O⁺ elimination from PO<sub>2</sub>F⁺ in vacuum to yield POF was studied in ωB97M-V//ωB97X-D3(BJ) (remark: not checked against measurements), where its fragmentation energy at 0 K equals 5.65 eV.

Within ωB97M-V//ωB97X-D3(BJ), the gas-phase ion-pair formation e⁻ + ZrCl2(NEt2) → ZrCl(NEt2)⁺ (rearranged) + Cl⁻ + e⁻ (remark: not checked against measurements) is found to have a 0 K thermochemical threshold energy of 7.58 eV.